surface-hydroxylated hexagonal La2O3(0001) with a rearranged, OH-bearing structure, after replacement of 5.0 × 10¹⁴ OH/cm² with Cl, reaction OH(surface) + HCl(g) → Cl(surface) + H2O(g), 1.20 nm² cell by rev-vdW-DF2//r2SCAN+rVV10 (remark: not checked against measurements; a rebuilt layer, which a real surface needn't reach) -> average ΔE of reaction over the coverage range from zero to the present coverage -0.89 eV, average ΔE of reaction over the coverage range from 2.5 per nm² to the present coverage -0.77 eV
clean Al(111) surface after uptake of 14.5 O atoms/nm², reaction H2O(g) → O(surface) + H2(g), 0.83 nm² cell by r2SCAN+rVV10 (remark: this method missed its lab check) -> average ΔE of reaction over the coverage range from zero to the present coverage -2.61 eV
initially unpassivated, dimerized silicon (100) in the buckled p(2×2) structure, after adsorbing 16.9 fluorine atoms per nm², reaction HF(g) → F(surface) + 1/2 H2(g), 1.18 nm² cell by rev-vdW-DF2//r2SCAN+rVV10 (remark: r2SCAN+rVV10 missed its lab check on metals; a rebuilt layer, which a real surface needn't reach) -> average ΔE of reaction over the coverage range from zero to the present coverage -1.53 eV
clean Mo(100) surface after uptake of 20.2 F atoms/nm², reaction 1/2 F2(g) → F(surface), 0.79 nm² cell by RPBE//r2SCAN+rVV10 (remark: r2SCAN+rVV10 missed its lab check; a rebuilt layer, which a real surface needn't reach; r2SCAN+rVV10's magnetism here may be an artefact) -> average ΔE of reaction over the coverage range from zero to the present coverage -3.34 eV, average ΔE of reaction over the coverage range from 15.2 per nm² to the present coverage -2.71 eV
initially bare m-HfO2(-111) after substitution of 1.5 O/nm² by 2 Br per O removed, reaction O(surface) + 2 HBr(g) → 2 Br(surface) + H2O(g), 1.31 nm² cell by RPBE//r2SCAN+rVV10 (remark: not checked against measurements) -> average ΔE of reaction over the coverage range from zero to the present coverage -1.19 eV, average ΔE of reaction over the coverage range from 0.8 per nm² to the present coverage -1.06 eV
initially bare CoSi2(111), ending in a Si-Co-Si trilayer, after adsorbing 3.6 F per nm², reaction F(g) → F(surface), 1.10 nm² cell by rev-vdW-DF2//r2SCAN+rVV10 (remark: not checked against measurements) -> average ΔE of reaction over the coverage range from zero to the present coverage -5.00 eV
clean Ru(0001) surface after uptake of 7.9 F atoms/nm², reaction F(g) → F(surface), 0.76 nm² cell by rev-vdW-DF2//r2SCAN+rVV10 (remark: r2SCAN+rVV10 missed its lab check) -> average ΔE of reaction over the coverage range from zero to the present coverage -4.21 eV
rearranged form of bare β-Si3N4(0001), after replacing 2 N by 3 O at 2.0 places per nm², reaction 2 N(surface) + 3 H2O(g) → 3 O(surface) + 2 NH3(g), 1.50 nm² cell by rev-vdW-DF2//r2SCAN+rVV10 (remark: not checked against measurements; a rebuilt layer, which a real surface needn't reach; its edge-sharing tetrahedra may be unusually reactive) -> average ΔE of reaction over the coverage range from zero to the present coverage -5.24 eV, average ΔE of reaction over the coverage range from 1.3 per nm² to the present coverage -6.29 eV
clean (100) surface of MgO following HBr adsorption to a coverage of 11.4 molecules/nm², reaction HBr(g) → HBr(surface, split or whole), 1.41 nm² cell by RPBE//r2SCAN+rVV10 (remark: not checked against measurements; a rebuilt layer, which a real surface needn't reach) -> average ΔE of reaction over the coverage range from zero to the present coverage -0.64 eV, average ΔE of reaction over the coverage range from 8.5 per nm² to the present coverage -0.06 eV
initially clean (10-10) surface of AlN after 2.2 N per nm² have each been replaced by 3 Cl, reaction N(surface) + 3 HCl(g) → 3 Cl(surface) + NH3(g), 0.93 nm² cell by RPBE//r2SCAN+rVV10 (remark: not checked against measurements) -> average ΔE of reaction over the coverage range from zero to the present coverage -3.94 eV, average ΔE of reaction over the coverage range from 1.1 per nm² to the present coverage -3.59 eV
hydroxylated α-Al2O3(0001) at 15.3 bridging OH per 100 Å² after adsorbing 1.5 HF per 100 Å², reaction HF(g) → HF(surface, split or whole), 1.37 nm² cell by RPBE//r2SCAN+rVV10 (remark: not checked against measurements; a rebuilt layer, which a real surface needn't reach) -> average ΔE of reaction over the coverage range from zero to the present coverage -1.06 eV, average ΔE of reaction over the coverage range from 0.7 per nm² to the present coverage -1.06 eV
S-adsorbed RuAl(110) (θ = 4.0 S/nm², initially adsorbate-free surface), reaction 1/2 S2(g) → S(surface), 1.00 nm² cell by r2SCAN+rVV10 (remark: this method missed its lab check; r2SCAN+rVV10's magnetism here may be an artefact) -> average ΔE of reaction over the coverage range from zero to the present coverage -3.19 eV, average ΔE of reaction over the coverage range from 1.0 per nm² to the present coverage -3.24 eV
clean Cu(110) surface after uptake of 2.8 I atoms/nm², reaction 1/2 I2(g) → I(surface), 0.72 nm² cell by rev-vdW-DF2//r2SCAN+rVV10 (remark: r2SCAN+rVV10 missed its lab check) -> average ΔE of reaction over the coverage range from zero to the present coverage -1.97 eV, average ΔE of reaction over the coverage range from 1.4 per nm² to the present coverage -2.02 eV
clean Ir(111) surface after uptake of 1.3 Br atoms/nm², reaction 1/2 Br2(g) → Br(surface), 0.76 nm² cell by rev-vdW-DF2//r2SCAN+rVV10 (remark: r2SCAN+rVV10 missed its lab check) -> average ΔE of reaction over the coverage range from zero to the present coverage -1.81 eV
OH-terminated α-cristobalite SiO2(101) (4.9 single Si-OH per nm²) after uptake of 1.2 HCl per nm², reaction HCl(g) → HCl(surface, split or whole), 1.63 nm² cell by r2SCAN+rVV10 (remark: not checked against measurements) -> average ΔE of reaction over the coverage range from zero to the present coverage -0.54 eV, average ΔE of reaction over the coverage range from 0.6 per nm² to the present coverage -0.60 eV
initially unpassivated, dimerized germanium (100) in the buckled p(2×2) structure, after adsorbing 1.6 fluorine atoms per nm², reaction F(g) → F(surface), 1.28 nm² cell by HSE06//r2SCAN+rVV10 (remark: r2SCAN+rVV10 missed its lab check on metals) -> average ΔE of reaction over the coverage range from zero to the present coverage -4.48 eV
initially bare NiSi(010), in the setting Pnma, whose b is the shortest axis, after adsorbing 0.9 Cl per nm², reaction Cl(g) → Cl(surface), 1.13 nm² cell by rev-vdW-DF2//r2SCAN+rVV10 (remark: not checked against measurements; the starting surface has a lower form) -> average ΔE of reaction over the coverage range from zero to the present coverage -3.75 eV
initially bare TiN(100), after adsorbing 1.4 F per nm², reaction HF(g) → F(surface) + 1/2 H2(g), 0.71 nm² cell by r2SCAN+rVV10 (remark: not checked against measurements) -> average ΔE of reaction over the coverage range from zero to the present coverage -1.85 eV
initially bare bixbyite In2O3(111), after replacing 0.6 O per nm² by 2 Br each, reaction O(surface) + 2 HBr(g) → 2 Br(surface) + H2O(g), 1.78 nm² cell by HSE06//r2SCAN+rVV10 (remark: not checked against measurements) -> average ΔE of reaction over the coverage range from zero to the present coverage -3.29 eV
initially bare NiAl(110), after adsorbing 8.7 Cl per nm², reaction HCl(g) → Cl(surface) + 1/2 H2(g), 0.92 nm² cell by RPBE//r2SCAN+rVV10 (remark: r2SCAN+rVV10 missed its lab check) -> average ΔE of reaction over the coverage range from zero to the present coverage -0.61 eV
diamond (100) surface, initially bare with (2×1) symmetric dimers, with 15.8 × 10¹⁴ F atoms/cm² adsorbed, reaction 1/2 F2(g) → F(surface), 1.01 nm² cell by r2SCAN+rVV10 (remark: this method missed its lab check on metals; r2SCAN+rVV10's magnetism here may be an artefact) -> average ΔE of reaction over the coverage range from zero to the present coverage -3.81 eV, average ΔE of reaction over the coverage range from 11.9 per nm² to the present coverage -3.64 eV
initially bare wurtzite-structure ZnO(10-10) in which each of 1.5 O per nm² has been replaced by 2 Cl, reaction O(surface) + Cl2(g) → 2 Cl(surface) + 1/2 O2(g), 1.34 nm² cell by rev-vdW-DF2//r2SCAN+rVV10 (remark: not checked against measurements) -> average ΔE of reaction over the coverage range from zero to the present coverage -1.52 eV
Si0.5Ge0.5(100), with OH on each dimer's Si and H on its Ge, on alternate sides of the row, after replacing 0.8 OH per nm² by F, reaction OH(surface) + HF(g) → F(surface) + H2O(g), 1.23 nm² cell by rev-vdW-DF2//r2SCAN+rVV10 (remark: r2SCAN+rVV10 missed its lab check on metals; one random arrangement of the alloy) -> average ΔE of reaction over the coverage range from zero to the present coverage -0.38 eV
clean (110) surface of InP following HBr adsorption to a coverage of 4.1 molecules/nm², reaction HBr(g) → HBr(surface, split or whole), 1.47 nm² cell by rev-vdW-DF2//r2SCAN+rVV10 (remark: r2SCAN+rVV10 missed its lab check on metals) -> average ΔE of reaction over the coverage range from zero to the present coverage -1.72 eV, average ΔE of reaction over the coverage range from 2.0 per nm² to the present coverage -1.76 eV